Calculated properties

MgTiO3 in P4mm by mBJ (remark: doubtful) => directional harmonic mean hole mass ⟨1/mh*⟩⁻¹ 1.536 mₑ
Ga4N3Cl3, isolated sheet, uniaxial strain εxx = +1%, x ∥ shortest lattice vector by LDA => directional harmonic mean hole mass ⟨1/mh*⟩⁻¹ 2.117 mₑ, E_strain 1.041 meV atom⁻¹, σ2D (uniaxial, tensile positive) 1.355 N/m
Li4Hf2SiGeO10 in P-4m2 by PBE (remark: doubtful) => directional harmonic mean hole mass ⟨1/mh*⟩⁻¹ 2.117 mₑ
GeSb2S4 in R3m, +1% [0001] uniaxial strain by r²SCAN+rVV10 (remark: doubtful: the gap is so narrow that the bands may be inverted) => directional harmonic mean hole mass ⟨1/mh*⟩⁻¹ 1.460 mₑ
ordered In0.4Ga0.6P0.4As0.6 in Imm2, -3% [001] uniaxial strain by LDA (remark: doubtful: the gap is so narrow that the bands may be inverted) => directional harmonic mean hole mass ⟨1/mh*⟩⁻¹ 0.054 mₑ
CaAl2ZrO6 in R32 by PBE => directional harmonic mean hole mass ⟨1/mh*⟩⁻¹ 0.991 mₑ
ScInGa2O6 in Cm, +3% biaxial strain in the (001) plane, other dimensions held by PBE (remark: doubtful) => directional harmonic mean hole mass ⟨1/mh*⟩⁻¹ 4.956 mₑ
ordered Sn0.25Ge0.5Si0.25O2 in C2/m, under biaxial strain of -1.5% in the (001) plane by r²SCAN+D3(BJ) => directional harmonic mean hole mass ⟨1/mh*⟩⁻¹ 1.417 mₑ